Calculated properties

According to HSE06 on r2SCAN geometries, a Ga atom (bonded to 4 O at 1.81 to 1.88 Å) (the 2nd highest in coupling of 3 such) in amorphous InGaZnO_x (In/Ga/Zn molar ratio 1/2/1) (non-defective cell, melt-quench realization 6) (remark: such values missed their lab check; a learned potential made the glass) has a quadrupole coupling C_Q of ⁷¹Ga of 12.4 MHz.
According to HSE06 ΔSCF, a Si atom (bonded to 1 H at 1.42 Å and 3 N at 1.76 to 1.79 Å; 2.7 Å from the defect's centre; 2.2 Å into the amorphous Si3N4 from the interface at the metal face (0001) of Al0.25Ga0.75N) at interstitial H (charge -1; 0.9 Å into the amorphous Si3N4 from the interface at the metal face (0001) of Al0.25Ga0.75N) in a stack of Si3N4 on the polar faces of Al0.25Ga0.75N (remark: atoms' shifts narrowly missed their lab check; one small model of the interface; a bond of the stack has broken; the frozen core made Si's shifts 12% too large in test molecules) has a core-level Si 2p binding-energy shift (relative to the mean line inside the amorphous Si3N4 without the defect) of -1.30 eV.
At the PBEsol on r2SCAN geometries level, Au on N's site in TiTaN2 in I41/amd (an ordered alloy) (remark: not checked against measurements) shows a solution energy (against bulk Au and N2) of 7.63 eV.
At the r2SCAN meta-GGA level, an unsupported (010) film with a thickness of 0.17 nm, made of PdSi in Pnma, no. 62 (1 atom thick, at 300 K, current in the [100] direction) (remark: not checked against measurements; as cut, the layer is separate chains rather than a bonded sheet; partly reconstructed from the ideal cut) shows a ballistic conductance per width (Fermi level shifted by -0.2 eV) of 2.56 G₀/nm, a ballistic conductance per width (Fermi level shifted by -0.1 eV) of 2.26 G₀/nm, a ballistic conductance per width (Fermi level shifted by +0.1 eV) of 1.30 G₀/nm and a ballistic conductance per width (Fermi level shifted by +0.2 eV) of 1.18 G₀/nm.
According to r2SCAN on an unrelaxed geometry taken from a crystal, gaseous Ti(C5H4tBu)2Cl2 (from the crystal with space group P212121, 4 formula units per primitive cell) has an energy of the S = 1 state relative to the S = 0 state of 215 kJ/mol.
At the GGA-PBEsol level, Si interface diffusion at the Rh(111) ∥ TaN(0001) CSL interface (WC-type TaN, N termination) (periodic interface cell with 16:13 surface cells, 13.9° between the lattices, TaN strain 1.5% × 1.5%) (remark: the same calculation in r2SCAN missed its lab check; an idealized interface) shows an energy of the substitutional Si above the most stable state of Si there of 0.00 eV and an energy of the pair of substitutional Si and a vacancy on Rh sites above the most stable state of Si there of 0.36 eV.
At the r2SCAN+rVV10//rev-vdW-DF2 level, the reaction HI* → H* + I* on Rh(111) precovered with 1.3 hfac per nm² (1.57 nm² cell, hfac: hexafluoroacetylacetonate) (remark: the same calculation in rev-vdW-DF2 missed its lab check on clean surfaces' barriers; the saddle is mainly another motion than the bond's breaking; the slab's lower magnetic state isn't used) shows an activation barrier from the adsorbed reactant of 0.03 eV and a reverse activation barrier from the separately adsorbed products of 2.08 eV.
At the r2SCAN meta-GGA level, substitutional Li on the Cu site in amorphous Cu$_{50}$Zr$_{50}$ (average over sites) (remark: not checked against measurements; a learned potential made the glass) shows a substitution energy (against bulk Li and bulk Cu) of 1.07 eV.